Simulation summary

Q: What does r2SCAN+D3(BJ) give for YCl3 (C2/m)?
A: The hole mass (harmonic mean over directions) is 1.489 m_e.

Q: What does PW91 give for ZrSnS4 (Imma) (remark: doubtful: the gap is so narrow that the bands may be inverted)?
A: The hole mass (harmonic mean over directions) is 0.681 m_e.

Task: estimate the rev-vdW-DF2 result for ordered GeS₀.₅Se₀.₅ (P2₁/m, monoclinic).
Answer: hole mass (harmonic mean over directions) 0.480 m_e

Task: estimate the GLLB-SC result for Pb₃SSeTe (I4mm, tetragonal).
Answer: hole mass (harmonic mean over directions) 0.171 m_e

Q: What does GLLB-SC give for Tl₃AsSe₂S (Cm, monoclinic)?
A: The hole mass (harmonic mean over directions) is 0.487 m_e.

Task: estimate the r²SCAN result for ScInAl₂O₆ (Cm, monoclinic) (remark: doubtful).
Answer: hole mass (harmonic mean over directions) 3.572 m_e

Task: estimate the r²SCAN result for ordered In₀.₂Ga₀.₈P (Cm, monoclinic).
Answer: hole mass (harmonic mean over directions) 0.249 m_e

Q: What does r2SCAN+D3(BJ) give for a 2D slab of HfSSe (C2/m, monoclinic) (3-layer)?
A: The hole mass (harmonic mean over directions) is 0.227 m_e.

Q: What does rVV10 give for a sheet of rucklidgeite (PbBi2Te4) (R-3m) (2 layers)?
A: The hole mass (harmonic mean over directions) is 0.578 m_e.

Task: estimate the GGA-PBEsol result for InAl2GaO6 (R3) (remark: doubtful).
Answer: hole mass (harmonic mean over directions) 1.877 m_e

Q: What does GLLB-SC give for ordered Ge₀.₅Sn₁.₅SiN₄ (Pm, monoclinic) (remark: doubtful)?
A: The hole mass (harmonic mean over directions) is 3.192 m_e.

Q: What does PBE+D3(BJ) give for ZnI2O6 (P3) (remark: doubtful)?
A: The hole mass (harmonic mean over directions) is 1.899 m_e.